First-principles data

[RPBE//r2SCAN+rVV10] NiF2 (110) surface, reaction Ni(NH3)2* + 2 F* → Ni vacancy + NiF2(NH3)2(g) at a top Ni atom (originally bonded to 5 F), 1.20 nm² cell (remark: not checked against measurements; a structure isn't fully relaxed; another spin state is close in energy): ΔE_des of the etch product = 2.03 eV
[rev-vdW-DF2//r2SCAN+rVV10] CdF2 (111) surface, reaction Cd(C2H5)* + F* → Cd vacancy + CdF(C2H5)(g) at a top Cd atom (originally bonded to 7 F), 1.50 nm² cell (remark: not checked against measurements; a state may be metastable): ΔE_des of the etch product = 2.33 eV
[ωB97M-V//r2SCAN+rVV10] 5-fold site on the ScF3(100) surface, reaction Sc(NMe3)* + 3 F* → Sc vacancy + ScF3(NMe3)(g) at a top Sc atom (originally bonded to 5 F), 1.62 nm² cell (remark: not checked against measurements; includes a rearrangement of the surface; the vacancy's form may be peculiar to r2SCAN+rVV10): ΔE_des of the etch product = 5.58 eV
[rev-vdW-DF2//r2SCAN+rVV10] fluorinated (111) facet of bixbyite In2O3 carrying 3.4 F per square nanometre, reaction In(OiPr)3* → In vacancy + In(OiPr)3(g) at a top In atom (originally bonded to 3 O and 3 F), 1.78 nm² cell (remark: not checked against measurements; a state may be metastable): ΔE_des of the etch product = 6.21 eV
[HSE06-D3(BJ)//r2SCAN+rVV10] fluorinated m-HfO2(-111) with 18.3 F/nm², reaction Hf(dmae)3* + F* → Hf vacancy + HfF(dmae)3(g) (dmae = 2-dimethylaminoethoxide) at a top Hf atom (originally bonded to 6 F; already out on the surface, 6.3 Å from its lattice site), in a rebuilt form of the surface, 1.31 nm² cell (remark: not checked against measurements; crowded by its periodic images; the surface has many rebuilt forms, and lower ones may exist; the surface is metastable, as it has a lower form): ΔE_des of the etch product = 3.98 eV
[r2SCAN+rVV10] SnF4 (001) surface, reaction SnI3* + F* → Sn vacancy + SnFI3(g) at a top Sn atom (originally bonded to 6 F), 1.65 nm² cell (remark: not checked against measurements; a state may be metastable): ΔE_des of the etch product = 2.32 eV
[ωB97M-V//r2SCAN+rVV10] bare (100) facet of NiO, reaction NiCl2(NH3)* + 2 H* (on O) → Ni vacancy holding 2 H + NiCl2(NH3)(g) at a top Ni atom (originally bonded to 5 O), 1.38 nm² cell (remark: not checked against measurements): ΔE_des of the etch product = 2.86 eV
[r2SCAN+rVV10] bare (01-12) facet of Cr2O3, reaction Cr(HCOO)3* + 3 H* (on O) → Cr vacancy holding 3 H + Cr(HCOO)3(g) at a top Cr atom (originally bonded to 5 O), 1.32 nm² cell (remark: not checked against measurements; a state may be metastable; the last uptake includes an O atom's return to its site): ΔE_des of the etch product = 5.70 eV
[rev-vdW-DF2//r2SCAN+rVV10] ZnF2 (101) surface, reaction Zn(hfac)* + F* → Zn vacancy + ZnF(hfac)(g) at a top Zn atom (originally bonded to 5 F), 1.32 nm² cell (remark: not checked against measurements): ΔE_des of the etch product = 3.06 eV
[ωB97M-V//r2SCAN+rVV10] α-AlF3(01-12) at its sixfold site, reaction Al(TMEDA)* + 3 F* → Al vacancy + AlF3(TMEDA)(g) (TMEDA = tetramethylethylenediamine) at a top Al atom (originally bonded to 6 F), 1.92 nm² cell (remark: not checked against measurements): ΔE_des of the etch product = 6.30 eV
[rev-vdW-DF2//r2SCAN+rVV10] β-ZrF4(100) carrying one extra ZrF4 formula unit, reaction ZrH3* + F* → ZrH3F(g) at the added Zr atom (originally bonded to 6 F), 1.54 nm² cell (remark: not checked against measurements): ΔE_des of the etch product = 2.42 eV
[RPBE//r2SCAN+rVV10] CuCl (110) surface, reaction Cu(py)2* + Cl* → Cu vacancy + CuCl(py)2(g) (py = pyridine) at a top Cu atom (originally bonded to 3 Cl), 1.60 nm² cell (remark: not checked against measurements; the whole slab distorted, so it may not be the real surface): ΔE_des of the etch product = -0.16 eV
[ωB97M-V//r2SCAN+rVV10] LaF3 (0001) surface, reaction La(NH2)3* → La vacancy + La(NH2)3(g) at a top La atom (originally bonded to 9 F), 1.33 nm² cell (remark: not checked against measurements; a state may be metastable): ΔE_des of the etch product = 6.22 eV
[rev-vdW-DF2//r2SCAN+rVV10] β-ZrF4(100) carrying one extra ZrF4 formula unit, reaction Zr(CH3COO)4* → Zr(CH3COO)4(g) at the added Zr atom (originally bonded to 6 F), 1.54 nm² cell (remark: not checked against measurements; a state may be metastable): ΔE_des of the etch product = 2.93 eV
[HSE06-D3(BJ)//r2SCAN+rVV10] NiCl2(10-14) + 1 NiCl2 unit, reaction Ni(NMe2)2* → Ni(NMe2)2(g) at the added Ni atom (originally bonded to 4 Cl), 1.44 nm² cell (remark: not checked against measurements; its electronic state is in doubt): ΔE_des of the etch product = 2.44 eV
[rev-vdW-DF2//r2SCAN+rVV10] Co(0001) with an adatom, reaction Co(hfac)2* → Co(hfac)2(g) at the added Co atom (originally bonded to 3 Co), 1.31 nm² cell (remark: not checked against measurements; another spin state is close in energy; crowded by its periodic images): ΔE_des of the etch product = 3.21 eV
[ωB97M-V//r2SCAN+rVV10] pristine α-Al2O3(0001), reaction AlCl3(CO)2* + 3 H* (on O) → Al vacancy holding 3 H + AlCl3(CO)2(g) at a top Al atom (originally bonded to 3 O), 1.37 nm² cell (remark: not checked against measurements; a state may be metastable; the last uptake includes an O atom's return to its site): ΔE_des of the etch product = 2.72 eV